First-principles data

| Crystal | Space group | System | Method | Remark | Result |
|---|---|---|---|---|---|
| SnTaHf | I4/mmm | (110) face, top layer a half-occupied layer of Ta, then HfSn | r2SCAN | - | surface energy σ 1.8 J/m^2 |
| PbSr₂O₄ | Pbam | (010) face, top layer Sr, then O, from the bulk band edges | HSE06 | - | electron affinity χ 2.5 eV |
| BaSc2Si3O10 | P21/m | Sc on Ba's site | r²SCAN with HSE06 band edges | - | zero-phonon line for hole capture in charge state 0 4.60 eV; lattice relaxation energy for hole capture by the 0 charge state 1.05 eV; average vibrational quantum for hole capture by a center of charge 0 69 meV; Huang–Rhys factor (lower bound) for hole capture in the 0 charge state 15.3; classical nonradiative hole-trapping barrier (defect charge 0 before capture) 3.02 eV; E_em (radiative h⁺ capture, initial charge 0) 3.56 eV |
| Fe₃Ca₂O₈ | P1̄ | (011̄) face, top layer O, then O and Ca | r²SCAN+U | - | calculated E_g(surface) 1.00 eV |
| rutile SnO₂ | - | Na dopant on a Sn site (NaSn) | HSE06 | - | (0/-) thermodynamic transition level above the valence band edge 1.26 eV; (0/-) thermodynamic transition level below the conduction band edge 1.58 eV; (-/2-) thermodynamic transition level above the valence band edge 1.59 eV; (-/2-) thermodynamic transition level below the conduction band edge 1.25 eV; (2-/3-) thermodynamic transition level above the valence band edge 1.73 eV; (2-/3-) thermodynamic transition level below the conduction band edge 1.11 eV |
| orthorhombic ZnGeN₂ | - | Al dopant on a Ge site (AlGe) | r²SCAN with HSE06 band edges | further charges may be stable | (0/-) thermodynamic transition level above the valence band edge 0.28 eV; (0/-) thermodynamic transition level below the conduction band edge 2.97 eV |
| TlAgTe | Pnma | Sr on Ag's site, in the growth that favours it most | r²SCAN+rVV10 with HSE06 band edges | - | E_form (E_F at midgap) 1.49 eV |
| Zn₂CaP₂ | P3̄m1 | (101̄1) face, top layer Zn, then P, from the bulk band edges | HSE06 | - | electron affinity χ 2.6 eV |
| Al2Te2Se | Imm2 | (010) surface, ending in AlTe over Se | r²SCAN+rVV10 | - | outward displacement of the outermost Al atoms relative to the slab centre -0.35 Å; outward displacement of the outermost Te atoms relative to the slab centre 0.64 Å |
| NiGeO₃ | R3̄ | (011̄2) face, top layer O, then O and NiGe, from the bulk band edges | r²SCAN+U | - | electron affinity χ 3.4 eV |
| YMo6Se8 | R-3 | - | r2SCAN | - | average volume per atom 21 A^3/atom |
| CdGeₓSi₁₋ₓP₂ (x = 0.25) | I4̄2d | random-alloy phase | r2SCAN | - | average first-neighbour Ge–P interatomic distance 2.33 Å; average first-neighbour Si–P interatomic distance 2.26 Å |